Computed values

| Compound | Space group | System | Functional | Remark | Result |
|---|---|---|---|---|---|
| (2×4) mixed-dimer phase of the bare InP(001) surface | - | reaction H2S(g) → SH* + H* (dissociative adsorption; SH goes to the In atom and H to the P atom) at the two atoms of one dimer (bare In and bare P), 2.77 nm² supercell | r2SCAN+rVV10 | - | ZPE(TS) − ZPE(adsorbed state) -0.08 eV; zero-point energy correction to the transition-state energy relative to the separated reactants -0.04 eV; zero-point correction to E_ads before reaction 0.04 eV; change in zero-point energy from the separated reactants to the product 0.04 eV |
| a 2-atom Ir cluster on β-Si3N4(10-10) with 4.5 NH2 and 4.5 NH per nm² | - | lowest form found, unreacted with the surface | PBEsol | the same calculation in r2SCAN+rVV10 missed its lab check; an atom lies within the surface; a lower flat form between the capping groups may have been missed; rests on an intact structure that is metastable against reacting with the surface | per-atom dissociation energy of the supported cluster into isolated adatoms 0.70 eV; adatom detachment energy (one atom, final state an isolated adatom) 1.41 eV |
| (101) surface of α-cristobalite SiO2 with a single-silanol density of 4.9 nm⁻² | - | Cl atom (in Cl3HfOZn; bonded to Hf; one of 3 alike) of the adsorbed product of the step Zn-O-H* + HfCl4 → Zn-O-HfCl3* + HCl (earlier: ZnMe2 binds at O-H and loses Me as CH4, then H2O replaces the grafted group's Me with OH, releasing CH4), 0.61 nm⁻² coverage | r2SCAN on r2SCAN+rVV10 geometries | the product may have lower forms | ground-state Bader charge of Cl -0.64 e; QTAIM charge of Cl in the presence of the core hole, including the hole's charge 0.10 e; gain in QTAIM electron population of the adsorbate due to the core hole (exaggerates the charge transfer) 0.06; max–min spread in initial-state Cl 2p3/2 chemical shifts among like atoms 0.40 eV |
| hydrogen-terminated 4H-SiC (000-1) with bilayer-height steps | - | reaction SiH2Cl2(g) + H* → SiH2Cl* + HCl(g) (exchange with a surface group; the two bonds swap partners) at a surface Si atom at a step's edge, 2.62 nm² supercell | r2SCAN+rVV10 | - | ZPE(TS) − ZPE(adsorbed state) -0.09 eV; zero-point energy correction to the transition-state energy relative to the separated reactants -0.08 eV; zero-point correction to E_ads before reaction 0.01 eV; ΔZPE of reaction (separated reactants → separated products) -0.07 eV |
| Ba-substituted perovskite SrTiO3 (1 Ba on Sr sites per 4 formula units) | - | epitaxial (110) film, misfit strain 0%, Pm symmetry, a ≤ b in pseudocubic notation | LDA | not checked against measurements; for one orientation of the dopants; its symmetry isn't settled | a-axis lattice constant 3.880 Å; b 3.880 Å; cell length c 3.879 Å; V_cell/Z 58.40 Å^3; average M–X–M angle between connected octahedra 176.7 ° |
| In-Zn-O in the amorphous phase (In:Zn at. ratio 1:5) | - | Zn atom (with a share of the trapped electrons; neighbours O at 1.94, 1.94 and 2.03 Å; nearest metal In at 2.68 Å; 1.68 Å from the defect) at an O vacancy (charge 0; the missing O was bonded to 1 In and 4 Zn; nearest metals Zn at 1.7 Å, Zn at 1.7 Å, In at 2.3 Å, Zn at 2.3 Å and Zn at 2.4 Å) | LAK on r2SCAN geometries | such values missed their lab check; a learned potential made the glass; it may ionize in a larger cell; the sign means little, as η is near 1 | ⁶⁷Zn NMR quadrupolar coupling parameter C_Q 17.0 MHz; ηQ 0.97 |
| bare W(110) | - | Mo atom (bonded to 2 O and 2 Cl, and to 2 W of the surface) of intact adsorbed MoO2Cl2, coverage 0.88 per nm² | r2SCAN on r2SCAN+rVV10 geometries | partly dissociated, with a bond stretched by over 18%; at best metastable, as a reacted form is lower | ground-state Bader charge of Mo 1.20 e; QTAIM charge of Mo in the presence of the core hole, including the hole's charge 0.81 e; gain in QTAIM electron population of the adsorbate due to the core hole (exaggerates the charge transfer) 1.25 |
| C8K | No. 70 | r²SCAN geometry, a < b < c setting | PBEsol | - | Fermi velocity averaged over the Fermi surface 6.67 ×10⁵ m/s |
| zinc-blende AlAs | No. 216 | Si on the As site (SiAs), charge state -1, free-carrier scattering neglected, defect concentration 1 × 10²⁰ cm⁻³ | HSE06 (partly with r2SCAN force constants) + T-matrix and Boltzmann transport | the same calculation in r2SCAN missed its lab check on dopants that give free carriers | average mass-only phonon-defect scattering rate at 0.5 THz 0.0060 ns⁻¹; average mass-only phonon-defect scattering rate at 1 THz 0.10 ns⁻¹; average mass-only phonon-defect scattering rate at 1.5 THz 0.54 ns⁻¹; average mass-only phonon-defect scattering rate at 2 THz 2.0 ns⁻¹; average mass-only phonon-defect scattering rate at 3 THz 16 ns⁻¹; average mass-only phonon-defect scattering rate at 4 THz 45 ns⁻¹ |
| monoclinic HfO2 | No. 14 | Ti at an interstitial site (Ti_{i}), M_tot = 1 μ_B at q = +3, M_tot = 0 μ_B at q = +2 | HSE06 | the spin is unsure | triple donor level (3+/2+) above Ev 3.20 eV; triple donor level (3+/2+) below Ec 2.52 eV |
| gas-phase dissociative ionization e⁻ + Mn(MeCp)(CO)3 → Mn(MeCp)(CO)2⁺ + CO + 2 e⁻ | - | - | ωB97M-V//ωB97X-D3(BJ) | far from the other functionals; the double hybrid and the other functionals disagree | Eth (thermochemical, 0 K) 8.28 eV |
| (001)-oriented silicon (2×1 surface, bare apart from the active site) | - | band of the bend of GeH bonded to three Si (4 modes per cell) at the reacting site before the step H* + H* → H2(g) (at neighbouring atoms of two dimers in one row (Ge-H and Ge-H)), 2.4 nm² surface cell | rev-vdW-DF2 | not checked against measurements | infrared intensity I⊥ (per cell, field perpendicular to the surface plane) 0.0 km/mol |